Simulation summary

r2SCAN run on 4H-SiC in P6₃mc, No. 186, Ca_Si, +1 charge state with 3 unpaired electrons, at the Si k site of the 4H polytype finished: distance from Ca to C (the 3 nearest C) = 2.24 Å, stretching force constant between Ca and C (the 3 nearest C) = 7.5 eV/Å², distance from Ca to C (the 4th nearest C) = 2.31 Å, stretching force constant between Ca and C (the 4th nearest C) = 5.8 eV/Å²